First-principles data

PBEsol run on Co at the Σ5(001) twist GB in fcc Cu, substitutional at Cu site, 1.56 solute atoms/nm² finished: magnetic moment of the Co solute = 1.53 μB